According to r2SCAN+SOC, conduction electrons in trigonal SiC (P3m1) has a Seebeck coefficient S at T = 300 K and doping concentration 1e+18 cm⁻³ of -475 μV/K, a Seebeck coefficient S at T = 300 K and doping concentration 1e+19 cm⁻³ of -280 μV/K and a Seebeck coefficient S at T = 300 K and doping concentration 1e+21 cm⁻³ of -24 μV/K.
At the HSE06+SOC level, conduction electrons in hexagonal Al3LuC3 (P63/mmc) shows a Seebeck coefficient S at T = 900 K and doping concentration 1e+18 cm⁻³ of -336 μV/K, a Seebeck coefficient S at T = 900 K and doping concentration 1e+19 cm⁻³ of -413 μV/K, a Seebeck coefficient S at T = 900 K and doping concentration 1e+20 cm⁻³ of -230 μV/K and a Seebeck coefficient S at T = 900 K and doping concentration 1e+21 cm⁻³ of -82 μV/K.
At the DFT (r2SCAN) level, SrCuScSe3 (Cmcm) shows an ε(0) of 19.
At the HSE06+SOC level, holes in half-Heusler AlLiGe shows a Seebeck coefficient S at T = 600 K and doping concentration 1e+18 cm⁻³ of 185 μV/K, a Seebeck coefficient S at T = 600 K and doping concentration 1e+19 cm⁻³ of 336 μV/K, a Seebeck coefficient S at T = 600 K and doping concentration 1e+20 cm⁻³ of 175 μV/K and a Seebeck coefficient S at T = 600 K and doping concentration 1e+21 cm⁻³ of 57 μV/K.
At the r2SCAN+U level, orthorhombic V3SrO7 (Pnma) (600 K) shows a phonon frequency below which 50% of the heat is carried for a grain size of 100 nm of 90 1/cm and a phonon frequency below which 90% of the heat is carried for a grain size of 100 nm of 571 1/cm.
At the r2SCAN+U level, rhombohedral VCrSc2O6 (R3) (300 K) shows an a-axis lattice thermal conductivity of a single 100 nm grain of 9.5 W m⁻¹ K⁻¹, a b-axis κ_ph within one 100 nm crystallite of 9.5 W m⁻¹ K⁻¹ and an intragrain lattice thermal conductivity along c for a grain size of 100 nm of 8.5 W m⁻¹ K⁻¹.
According to r2SCAN+rVV10, tetragonal SnSr4Te5 (I4) has a Sr RMS displacement per axis at 298 K of 0.114 angstrom, a Sn RMS displacement per axis at 298 K of 0.137 angstrom and a Te RMS displacement per axis at 298 K of 0.112 angstrom.
According to HSE06+SOC, holes in monoclinic CaTiP2O8 (C2/m) has a Seebeck coefficient S at T = 300 K and doping concentration 1e+18 cm⁻³ of 725 μV/K, a Seebeck coefficient S at T = 300 K and doping concentration 1e+19 cm⁻³ of 526 μV/K, a Seebeck coefficient S at T = 300 K and doping concentration 1e+20 cm⁻³ of 328 μV/K and a Seebeck coefficient S at T = 300 K and doping concentration 1e+21 cm⁻³ of 135 μV/K.